Calculated properties

## an adlayer of NH3 on Al-terminated NiAl(100), 1.0 nm² cell
harmonic free energies on optB88-vdW//rev-vdW-DF2 results
remark: not checked against measurements; rough, and ignores reactions
equilibrium surface coverage at 200 °C under 10 Pa of NH₃: 3.0 per nm²
equilibrium surface coverage at 300 °C under 10 Pa of NH₃: 0.0 per nm²
equilibrium surface coverage at 400 °C under 10 Pa of NH₃: 0.0 per nm²